First-principles data

Cu at the Σ7 (321)[-111] symmetric tilt grain boundary in fcc Ir, substituting for Ir 1.4 Å from the boundary plane, one solute atom per 0.83 nm² | r2SCAN meta-GGA (remark: this method missed its lab check) | segregation energy relative to a substitutional site in bulk Ir (negative = favorable segregation): -0.13 eV
α-quartz SiO2, Li in an interstitial position (Li_{i}) | HSE06 hybrid DFT | r_min(Li–O), charge state q = +1: 1.95 Å | r_min(Li–O), charge state q = 0: 1.82 Å
the gas-phase reaction AlH(CH3)Cl → AlCl + CH4 | ωB97M(2)//PBE0-D3(BJ) (remark: not checked against measurements) | heat of reaction, ΔH, at 298 K: 53.7 kJ mol⁻¹
gas-phase dissociative ionization e⁻ + BH(NEt2) → BH⁺ + NEt2 + 2 e⁻ | r²SCAN-D4//ωB97X-D3(BJ) (remark: not checked against measurements) | thermochemical threshold Eth(0 K): 14.24 eV
dissociative electron capture by gaseous SiHFI2 to give SiFI2⁻ and atomic hydrogen | PBE0-D3(BJ)//ωB97X-D3(BJ) (remark: not checked against measurements) | thermochemical threshold Eth(0 K): 0.52 eV
amorphous indium-zinc oxide (1:5 In:Zn), Zn atom (bonded to 4 O at 1.92 to 2.02 Å), defect-free, quenched sample 2 | r2SCAN meta-GGA (remark: such values missed their lab check; a learned potential made the glass) | C_Q(⁶⁷Zn): 14.3 MHz | quadrupolar asymmetry parameter ηQ: 0.38
amorphous 1:1:2 indium-gallium-zinc oxide, O atom (bonded to 3 In and 1 Zn; 2.59 Å from the defect) at interstitial H (charge -1; as H on metal; nearest metals Zn at 1.7 Å, Zn at 1.9 Å, In at 2.2 Å, Zn at 2.7 Å and Ga at 3.5 Å) | HSE06 on r²SCAN geometries (remark: such values missed their lab check; a learned potential made the glass; usually not the lowest form at this charge) | ¹⁷O quadrupole coupling constant (C_Q): -2.72 MHz
SiO2 on Si0.75Ge0.25(001) strained to the silicon lattice, Si dangling bond (backed by two Si and one Ge, a centre of the Pb family) near the interface, 0.9 Å into the Si0.75Ge0.25 from interface 1, total charge 0, reaction: Si-H + H′2 → Si-H′ + HH′ | RPBE + transition-state theory with a kT/h prefactor (remark: one path at one site in one model; the same calculation in HSE06 missed its lab check) | log10 of the ZPE-corrected forward rate constant in s⁻¹ at 125 °C: -17.1 | log10 of the ZPE-corrected forward rate constant in s⁻¹ at 400 °C: -4.6 | decadic logarithm of the ZPVE-corrected rate constant of the reverse reaction in s⁻¹ at 125 °C: -15.2 | decadic logarithm of the ZPVE-corrected rate constant of the reverse reaction in s⁻¹ at 400 °C: -3.5
a free-standing (111) film of 8 cation layers cut from non-polar orthorhombic (Pbcn) ZrO2, indexed on a 5.0 × 5.6 × 5.2 Å cell, bare | one-shot HSE06 on r²SCAN+rVV10 orbitals and geometries (remark: not checked against measurements) | relative energy of the parent bulk polymorph, referenced to bulk monoclinic P21/c: 108.6 meV per cation
clean HfAl(001) surface (CrB-type structure), primitive surface cell | LAK + Boltzmann transport (remark: the same calculation in r2SCAN missed its lab check on pure metals) | fraction of drift momentum lost in surface scattering, 1 - p (0 if specular): 0.050 | Δρ·d per surface, thick-film limit, averaged over current directions: 1.12 μΩ cm nm | Δρ·d per surface, thick-film limit, I ∥ [100]: 0.44 μΩ cm nm | Δρ·d per surface, thick-film limit, I ∥ [010]: 1.81 μΩ cm nm | drift-momentum loss fraction 1 − p on electron scattering, as calculated before relaxation (specular = 0): 0.087 | resistivity increase due to surface scattering times film thickness, per surface, for thick films with specularity set to zero: 22.67 μΩ cm nm
Si(100)-(2×1) with one OH and one H coadsorbed on each dimer in a non-alternating arrangement along the row, surface O atom (bonded to H and Si, and to Ta of the adsorbate; donating an H bond to O; 0.1 Å below the adsorbate-free surface's top heavy atom) beside intact adsorbed TaCl5, coverage 0.85 per nm² | PBEsol ΔSCF on r²SCAN+rVV10 geometries (remark: its lab check passed, but had no case like this) | O 1s XPS binding energy referred to the vacuum level of the surface before adsorption and calibrated to a single measured peak: 537.16 eV
the reaction BF3* → BF2* + F* on W(110) | rev-vdW-DF2 | r(F···B) of the scissile bond in the transition structure: 2.00 Å | TS imaginary mode frequency with a frozen slab (absolute value): 247 cm^-1 | net QTAIM charge on the adsorbate in the transition state: -1.01 e | change in forward activation energy on including zero-point energy: -0.03 eV
amorphous Ga-Zn oxide (Ga:Zn = 1:1), O atom (of a hydroxyl; neighbours Ga at 1.83 Å (which has 4 O), Zn at 2.00 Å (4 O); H at 1.035 Å; 1.04 Å from the defect) at interstitial H (charge +1; as a hydroxyl; nearest metals Ga at 2.3 Å, Zn at 2.3 Å, Ga at 2.4 Å, Ga at 2.6 Å and Zn at 2.8 Å) | r2SCAN meta-GGA (remark: such values missed their lab check; a learned potential made the glass) | ¹⁷O quadrupole coupling constant (C_Q): 4.23 MHz | quadrupolar asymmetry parameter ηQ: 0.65
Mo(110) surface reaction step MoCl4(s) + AlH3(s) → AlH3Cl(s) + MoCl3(s), with (s) denoting an adsorbed surface species | rev-vdW-DF2 (remark: this method puts whole depositions too far uphill; a bond is so stretched that an adsorbate may be little more than its pieces) | reaction energy relative to isolated adsorbed species, without coadsorbate interactions: 0.73 eV
otherwise H-passivated (110) surface of Ge, band of the Ge-H stretch of GeH bonded to three Ge (2 modes per cell) at the reacting site after the step SiH2Cl2(g) → SiHCl2* + H* (at two bonded surface atoms (bare Ge and bare Ge)), 1.4 nm² cell | GGA-PBEsol (remark: the product may have lower forms) | d_avg of the bonds involved in the stretching mode: 1.550 Å
pristine aluminum (111) substrate, C atom (bonded to H, N and C; one of 2 alike) of intact adsorbed pyridine, coverage 0.91 per nm² | PBEsol ΔSCF on r²SCAN+rVV10 geometries (remark: its lab check passed, but had no case like this) | C 1s core-level binding energy relative to EF (calibrated against one experimental peak): 285.36 eV